clean rutile TiO2(110) surface, surface Ti atom (bonded to 5 O, and to O of the adsorbate; 1.2 Å below the adsorbate-free surface's top heavy atom; one of 2 alike) beside reacted acetylacetone (enol) (split into C5H7O2 (on Ti) and H (on O)), coverage 0.87 per nm² by PBEsol ΔSCF on r²SCAN+rVV10 geometries (remark: its calibration, in a metal, may not carry over; other products may be lower; less sure, as electrons probably drifted into a level that the hole pulls down; less sure for a transition metal in a compound) -> Ti 2p3/2 binding energy (referenced to the vacuum level of the adsorbate-free surface, calibrated to one measured line) 463.47 eV